Calculated properties

HSE06+D3(BJ) run on Sn3S2Se2Te2 (P3m1) finished: theoretical E_g = 0.00 eV
r2SCAN+SOC run on Ag2AuSn2 (P3m1) finished: theoretical E_g = 0.00 eV